[DD-PBE0 on HSE06 geometries] wurtzite GaN, lithium–beryllium defect pair (Li_Ga–Be_i), charge +1, spin 1/2, about Cs symmetry, nucleus: Ga with 4 N at 1.93 to 1.95 Å, 1.95 Å from the atom with the most spin, mean of 2 alike (remark: the isotropic part lacks core polarization): isotropic ⁶⁹Ga hyperfine coupling a = -97.7 MHz, axial ⁶⁹Ga hyperfine coupling b (A∥ = a + 2b) = 1.65 MHz